DFT results

At the LAK on r2SCAN geometries level, an In atom (neighbours O at 2.02, 2.12 and 2.14 Å; H at 1.75 Å; nearest metal Zn at 2.97 Å; 1.75 Å from the defect) at an O vacancy holding one H (charge +1; as H on metal; the missing O was bonded to 2 In and 1 Zn; nearest metals In at 2.1 Å, Zn at 2.5 Å, In at 2.6 Å, Zn at 2.9 Å and Zn at 3.7 Å) in underdense amorphous InGaZnO4 of density 4.75 g/cm³ (remark: such values missed their lab check, which had only other elements; a learned potential made the glass) shows a quadrupole coupling C_Q of ¹¹⁵In of -394 MHz and a field-gradient asymmetry η of 0.36. At the LAK on r2SCAN geometries level, an O atom (bonded to 2 In and 2 Ga; 3.10 Å from the defect) at interstitial H (charge -1; as a hydroxyl; nearest metals In at 2.4 Å, In at 2.5 Å, In at 2.8 Å, In at 2.9 Å and In at 2.9 Å) in amorphous oxide with a metal composition of In:Ga:Zn = 4:1:1 (remark: such values missed their lab check; a learned potential made the glass; it may ionize in a larger cell; metals trap two of the electrons, and in HSE06 such forms are almost never as stable as charge +1; includes a lasting rearrangement of the glass) shows a quadrupole coupling C_Q of ¹⁷O of -1.63 MHz. According to r2SCAN+rVV10, a reorganized amorphous SiO2 surface with F after removal of 2.8 O/nm² and addition of 2 F in place of each (1.45 nm² cell) (remark: one patch of a glass that a learned potential made) has a highest occupied level of the slab's upper half (relative to vacuum) of -9.40 eV and a lowest unoccupied level of the slab's upper half (relative to vacuum) of -2.43 eV. According to r2SCAN-D4//ωB97X-D3(BJ), the dissociative attachment process e + OsO3F → O + OsO2F⁻ in the gas phase (remark: not checked against measurements) has a thermochemical threshold energy at 0 K of 2.03 eV. At the r2SCAN+rVV10 level, one Cl2 molecule in organosilicate glass (SiCOH) with CH3/Si = 1/3 (Si30C10O55H30 model) (at one cell's bottleneck, centred 0.96 Å from the nearest atom of the undisturbed glass, closest contact Cl to H 2.58 Å) (remark: not checked against measurements; the glass is a bond-switching model; a lower path may be missing) shows a barrier to permeation (highest point of the easiest path through the glass, relative to the free gas) of 0.41 eV, a barrier to diffusion (highest point of the easiest path through the glass, relative to the lowest site) of 0.98 eV and a zero-point correction to the barrier to permeation of 0.03 eV. At the rev-vdW-DF2 level, the dissociation of adsorbed CCN into adsorbed C2 and N on Ir(211) (remark: not checked against measurements) shows a reaction energy (each species adsorbed separately) of -0.79 eV. At the LAK on r2SCAN geometries level, an O atom (bonded to 4 Zn; 2.77 Å from the defect) at interstitial H (charge -1; as H on metal; nearest metals Zn at 1.6 Å, Zn at 1.7 Å, Zn at 3.2 Å, Zn at 3.2 Å and Zn at 3.2 Å) in amorphous Ga-Zn-O with Ga:Zn = 1:5 (remark: such values missed their lab check; a learned potential made the glass; usually not the lowest form at this charge) shows a quadrupole coupling C_Q of ¹⁷O of 1.72 MHz. According to r²SCAN, Mo on Ti's site in amorphous TiSi (mean over sites) (remark: not checked against measurements; a learned potential made the glass) has a substitution energy (against bulk Mo and bulk Ti) of 0.80 eV. At the optB88-vdW//PBE0-D3(BJ) level, the gas-phase reaction Al(dmap)(CH3)2 → Al(CH3N(CH3)CHCH(CH3)O)(CH3) + CH4 (dmap: 1-dimethylamino-2-propoxide) (remark: not checked against measurements) shows a reaction enthalpy at 298 K of 151.9 kJ/mol. According to HSE, a lithium-on-gallium substitution in wurtzite gallium mononitride (charge -1, spin 1/2, about C3v symmetry, nucleus: N with 4 Ga at 1.95 to 1.96 Å, 2.98 Å from the atom with the most spin, mean of 3 alike) has an isotropic ¹⁴N hyperfine coupling a of 4.11 MHz, an axial ¹⁴N hyperfine coupling b (A∥ = a + 2b) of 2.46 MHz, a quadrupole coupling eQVzz/h of ¹⁴N of 0.20 MHz, a field-gradient asymmetry η of 0.34, a net spin on the atom (in its Voronoi cell) of 0.043 electrons and a net s spin on the atom (in its PAW sphere) of 0.002 electrons. At the r2SCAN+rVV10 level, wurtzite GaN doped with Mg on 6.25% of cation sites and charge-compensated by vacancies on 2.08% of the N sites (stress-free, one quasi-random Ga45Mg3N47 cell) (remark: not checked against measurements) shows a static permittivity perpendicular to c (at fixed strain) of 9.60 and a static permittivity along c (at fixed strain) of 10.79. At the PBEsol (partly with r2SCAN force constants) + T-matrix and Boltzmann transport level, a tin-on-indium substitution in zinc-blende indium monoarsenide (charge +1, no free-carrier scattering, 1e20 defects/cm³, 300 K, relaxation-time approximation) (remark: the same calculation in r2SCAN missed its lab check on dopants that give free carriers; the defect's scattering is probably a little low; the host's gap nearly or wholly closes in this functional) shows a phonon frequency (below which 50% of the heat is carried) of 1.0 THz and a phonon mean free path (below which 50% of the heat is carried) of 340 nm. According to transition-state theory on ωB97M-V//r2SCAN+rVV10, the reaction O-H* + HfCl4 → O-HfCl3* + HCl at a full inhibitor layer of bis(dimethylamino)dimethylsilane (bound by SiMe2(NMe2)2 + H* → SiC4H12N* + C2H7N; 1.7 per nm²) on amorphous HfO2 film surface with an areal OH density of 6.7/nm² (1.19 nm² cell, gas at 10 Pa) (remark: not checked against measurements; one patch of a glass that a learned potential made; other bonds change too; with estimated vibrations) has a log10 of the reverse rate constant in s⁻¹ (250 °C) of -3.2, a Arrhenius activation energy of desorption of the gaseous product (250 °C) of 0.27 eV and a log10 of the rate constant of desorption of the gaseous product in s⁻¹ (250 °C) of 11.7. According to transition-state theory on HSE06-D3(BJ)//r2SCAN+rVV10, the etch step *AlF + HF(g) → *AlF-F + H (on 1 O) (HF splitting its H-F bond) on amorphous Al2O3 with 7.2 F per nm² (at a site with one Al that starts bonded to F at 1.78, O at 1.80, O at 1.88, O at 1.88 and O at 1.88 Å, 1.11 nm² cell) (remark: not checked against measurements; a lower path may exist; a surface atom is also pulled from its site; one patch of a glass that a learned potential made; one site of one small amorphous model; the surface is metastable, as it has a lower form) has a log10 of the rate constant of crossing the barrier in s⁻¹ (from the adsorbed state, 25 °C) of 6.2, a log10 of the rate constant of crossing the barrier in s⁻¹ (from the adsorbed state, 250 °C) of 9.2 and a log10 of the rate constant of crossing the barrier in s⁻¹ (from the adsorbed state, 600 °C) of 10.8. At the PBEsol + non-self-consistent spin-orbit coupling on rescaled r2SCAN geometries level, an unsupported (110) film with a thickness of 1.79 nm, made of wolfram (W) in Im-3m, cubic (8 atomic layers, 300 K, current along [1-1-1]) (remark: not checked against measurements) shows a ballistic conductance per width (Fermi level shifted by -0.2 eV) of 22.0 G₀/nm, a ballistic conductance per width (Fermi level shifted by -0.1 eV) of 22.4 G₀/nm, a ballistic conductance per width (Fermi level shifted by +0.1 eV) of 24.4 G₀/nm and a ballistic conductance per width (Fermi level shifted by +0.2 eV) of 25.6 G₀/nm. According to ωB97M-V//ωB97X-D3(BJ), the gas-phase reaction Si(CH3)4 + HCl → SiCl(CH3)3 + CH4 (remark: this method missed its lab check on activation energies) has an activation enthalpy at 298 K (from separated reactants, singlet path) of 147.1 kJ/mol. According to r2SCAN+rVV10, H2O adsorbed on a full inhibitor layer of acetic acid (bound by AcOH + OH* → C2H3O2* + H2O; 3.9 per nm²) on amorphous Ta2O5 film surface with an areal OH density of 4.7/nm² (1.27 nm² cell) (remark: includes a rearrangement of the surface; one patch of a glass that a learned potential made; the reference surface relaxed to a lower form; the slab has a lower form) has a change in the cell's dipole moment on adsorption (positive if its positive end points outward) of -0.17 e Å, a zero-point correction to the adsorption energy of 0.11 eV and a harmonic entropy of adsorption (250 °C, 1 bar) of -168 J/(mol K). According to B2GP-PLYP-D3(BJ)//ωB97X-D3(BJ), gaseous TaCl(OEt)⁺ (triplet, cation of: chloro(ethoxo)tantalum) (remark: the singlet is spin-contaminated, so the true gap is probably about twice this; a ground state's spin is unsure) has an electronic energy of the singlet relative to the triplet of 0.12 eV. At the RPBE level, the oxygen-hydrogen pair (O_i–H_i) in diamond-cubic germanium in Fd-3m, cubic (at the measured lattice, charge +1, C2 symmetry, local vibrational mode: the 2nd highest of 5, a bend or wag of H across its bond to O) shows a harmonic wavenumber (64-site cell, one k-point) of 1037 cm-1. According to r2SCAN+rVV10, an unsupported 6-cation-layer (001) slab cleaved from ferroelectric o-HfO2 (Pca21) (polar axis c, 1×2 cell, with 2 × (OH⁻ added on the positive face and H⁺ added on the negative face), doped with 1 Ti for Hf per 52 Å² cell, dopants in the outermost cation layer at the polarization's positive face) (remark: not checked against measurements) has a solution energy (taking up rutile TiO2 and giving off monoclinic HfO2) of -0.760 eV per Ti. According to ωB97M-V/SMD//B3LYP-D4, the breaking of the silicon-silicon bond in SiH2F-SiH3 (a molecular model of silicon) by the OH⁻ ion in water (3 further explicit waters, etchant at 1 mol/L, associative path) (remark: this method missed its lab check) has an electronic energy of the reactant complex relative to the separated reactants of -21.8 kJ/mol, an electronic energy of the first intermediate relative to the separated reactants (adduct) of -93.6 kJ/mol, an electronic energy of the second transition state relative to the separated reactants (Si-Si breaks) of -65.5 kJ/mol, an electronic energy of the second intermediate relative to the separated reactants (with the bond broken and a new group on the center) of -68.4 kJ/mol, an electronic energy of the third transition state relative to the separated reactants (H transfer) of -64.7 kJ/mol and an electronic energy of the product complex relative to the separated reactants of -181.6 kJ/mol. According to r2SCAN + Landauer transport, interstitial N at the asymmetric 52.2° grain boundary (3 -4 0)/(2 -11 10) (Σ75) in bcc Mo (site ranked 76 of 147 from the most stable by a learned potential, 0.67 solute atoms per nm²) (remark: this method missed its lab check on pure metals' clean boundaries) has a specific resistance added to the clean boundary's of 0.019 fΩ m², a specific resistance of 0.963 fΩ m², a mean electron reflection probability (incident from the (3 -4 0) grain) of 53.5 %, a mean electron reflection probability (incident from the (2 -11 10) grain) of 52.8 % and a Landauer conductance per area of 0.5517 ×10¹⁵ S/m². According to HSE06 on r2SCAN+rVV10 geometries, single-layer BN stacked on polar single-layer CuInP2Se6 (√7×√7 on 1×1 cells, rotated by 19°, the polar layer strained to fit, as the polar layer's dipole switches from away from BN to toward it) (remark: not checked against measurements) has a change in the valence band offset (BN's edge minus the polar layer's) of -0.360 eV, a change in the conduction band offset (BN's edge minus the polar layer's) of -0.457 eV and a change in the mean electrostatic potential at BN's atoms relative to the polar layer's of 0.392 V. According to r²SCAN, an O atom (neighbours In at 2.07 Å (which has 5 O), In at 2.10 Å (5 O), In at 2.15 Å (7 O), In at 2.31 Å (5 O); 2.66 Å from the defect) at interstitial H (charge -1; as H on metal; nearest metals In at 1.9 Å, In at 2.0 Å, In at 2.8 Å, In at 2.8 Å and In at 3.1 Å) in In2O3 in the amorphous phase (remark: such values missed their lab check; a learned potential made the glass; usually not the lowest form at this charge; includes a lasting rearrangement of the glass) has a quadrupole coupling C_Q of ¹⁷O of -2.39 MHz and a field-gradient asymmetry η of 0.86.